{"formula": "gaseous YS⁻", "case": "anion of: yttrium monosulfide", "xc": "ωB97M-V//ωB97X-D3(BJ)", "spin multiplicity of the ground state": 1}
{"formula": "gaseous IrOI⁺", "case": "cation of: iodooxoiridium", "xc": "ωB97M-V//ωB97X-D3(BJ)", "remark": "a ground state's spin is unsure; spin-contaminated", "spin multiplicity of the ground state": 2}